{"formula": "(0001) Y₃N₂ surface", "sg": "R3̄m", "xc": "r2SCAN", "remark": "on (0001), next to Y", "r2SCAN final-state (FS) energy of H₂ split into neighbouring adsorbates [eV]": -2.30}
{"formula": "olivine-type Ca₂GeO₄", "xc": "r²SCAN, averaged at 300 K, over all directions", "average hole effective mass [mₑ]": 5.01}
{"formula": "PtY₂BaO₅", "sg": "P4/mbm", "xc": "r2SCAN", "rigidity modulus [GPa]": 67, "elastic modulus (E) [GPa]": 175}
{"formula": "HgNa₄Se₃", "sg": "Cc", "xc": "r²SCAN+rVV10", "remark": "with most of the surface rearranged", "particle elongation (Gibbs–Wulff construction)": 1.03}